Q: What does HSE06 give for BeCd4Se4S (I-4) (remark: doubtful: it includes the strain energy of another functional's geometry)?
A: The ΔE_mix vs. I-4 BeCd4Se5 and I-4 BeCd4S5 is 3.845 meV per atom.